Simulation summary

[GGA-PBE] La (P6/mmm), (20-21) surface: work function = 2.73 eV [experimental value: La (α, hexagonal, P63/mmc): work function = 3.5 eV]
[r²SCAN] rhodium cadmium germanide (Rh₂CdGe) (No. 123), (001) facet: work function = 3.79 eV
[GGA-PBE] Heusler Cu₂ZrAl (110): work function = 4.35 eV
[r²SCAN] niobium phosphide (NbP₂) (No. 36), (010) facet: work function = 5.39 eV
[r2SCAN+rVV10] ScAu4 (I4/m), (110) surface: work function = 4.85 eV
[r²SCAN] SrPtP (P213), (110) surface: work function = 2.31 eV
[r2SCAN+rVV10] zirconium palladium germanide (ZrPdGe) (No. 62), (100) facet: work function = 2.92 eV
[r2SCAN+rVV10] cesium platinum gallium phosphide (CsPt₅GaP₂) (No. 123), (001) facet: work function = 1.25 eV
[GGA-PBE] L10 TaIr (101): work function = 4.41 eV
[r2SCAN+rVV10] Sr-Pt-Be compound SrPtBe (No. 198), (110) facet: work function = 2.23 eV
[GGA-PBE] Y3InN (Pm-3m), (211) surface: work function = 2.90 eV
[r²SCAN] magnesium nickel silicide (MgNiSi) (No. 62), (011) facet, spin polarisation off: work function = 3.56 eV
[r²SCAN] Hf₄CS (101̄0) (No. 194): work function = 3.64 eV
[r²SCAN] LaIrZnSnSi (P4/nmm), (001) surface: work function = 4.11 eV
[GGA-PBE] La-Ir-Ag compound La₂IrAg (No. 225), (211) facet: work function = 2.97 eV
[r²SCAN] OsSi (Pm-3m), (210) surface: work function = 4.85 eV
[r2SCAN+rVV10] Y-Pd-Sn compound YPd₂Sn (No. 225), (110) facet: work function = 3.54 eV
[GGA-PBE] bismuth thorium nitride (BiTh₂N₂) (No. 139), (101) facet: work function = 3.80 eV
[r²SCAN] Th₂CN (001) (No. 141): work function = 1.71 eV
[r2SCAN+rVV10] zirconium phosphide (ZrP₂) (No. 62), (111) facet: work function = 4.32 eV
[r²SCAN] rock salt SnAs (110): work function = 4.62 eV
[r2SCAN+rVV10] Y-Cu compound YCu₂ (No. 74), (121) facet: work function = 3.54 eV
[r2SCAN+rVV10] AuCu3-type YIn₃ (110) (No. 221): work function = 4.00 eV
[GGA-PBE] potassium titanium oxide (KTiO₂) (No. 166), (0001) facet: work function = 2.75 eV
[r²SCAN] hafnium titanium zinc nitride (HfTiZnN) (No. 63), (001) facet: work function = 3.76 eV
[GGA-PBE] Ac3Sn (Pm-3m), (111) surface: work function = 3.02 eV
[r2SCAN+rVV10] Hf-Au compound HfAu₂ (No. 139), (110) facet: work function = 4.57 eV
[r2SCAN+rVV10] La-Y-Rh compound La₂YRh₂ (No. 148), (011̄2) facet: work function = 2.86 eV
[GGA-PBE] Lu3In5 (Cmcm), (111) surface: work function = 4.00 eV
[GGA-PBE] BaGa4 (I4/mmm), (103) surface: work function = 3.63 eV
[r2SCAN+rVV10] strontium thorium nitride (SrTh₄N₅) (No. 129), (001) facet: work function = 1.92 eV
[r²SCAN] NaHf4Tc3Au2 (P4/mmm), (001) surface: work function = 1.76 eV